Calculations on Y on Au's site at the coherent twin boundary on (111) in Au [Fm-3m, no. 225] with RPBE on rescaled r2SCAN geometries (VASP) (remark: not checked against measurements) yield a segregation energy (on the site nearest the fault plane, negative if bound) of -0.010 eV and a segregation energy (on the lowest site near the fault, negative if bound) of -0.022 eV. With HSE06 ΔSCF on r2SCAN geometries, we obtain for a metal with a share of the trapped electrons at interstitial H (charge -1; with two electrons trapped on metals) in amorphous In-Zn-O with In:Zn = 1:2 (remark: not checked against measurements; a learned potential made the glass; without the cell's charged background, about 0.2 eV higher per unit of positive charge; most sites may ionize in a larger cell; most sites include a lasting rearrangement of the glass; most sites are probably less stable than at charge +1) a core-level Zn 2p binding-energy shift (relative to its element's mean in the defect-free film, mean over 16 sites where that is Zn) of -0.14 eV, a core-level Zn 2p binding-energy shift (relative to its element's mean in the defect-free film, lowest of 16 sites where that is Zn) of -0.98 eV and a core-level Zn 2p binding-energy shift (relative to its element's mean in the defect-free film, highest of 16 sites where that is Zn) of 0.48 eV. With transition-state theory on RPBE with r2SCAN+rVV10's prefactor, we obtain for an isolated Mn adatom on Al(100) (remark: the same calculation in r2SCAN+rVV10 missed its lab check on barriers; the prefactor is assumed, and may be tenfold off) a rate per path of exchange with a surface atom (25 °C) of 2.1e+10 s⁻¹, a rate per path of exchange with a surface atom (100 °C) of 6.6e+10 s⁻¹ and a rate per path of exchange with a surface atom (250 °C) of 2.4e+11 s⁻¹. Calculations on the splitting of surface-bound AlCl3 into surface-bound AlCl2 and Cl on the Al/Sc-terminated (111) face of Al3Sc already carrying 16.4 adsorbed aluminum atoms per square nanometer (slab cell with a surface area of 1.16 nm²) with harmonic transition-state theory on RPBE//rev-vdW-DF2 (remark: the surface itself rearranges; may be too fast, as any rise to the separated fragments isn't counted; further bonds break past the saddle) yield a log10 of the reaction probability per collision from the gas (300 °C) of 0.0.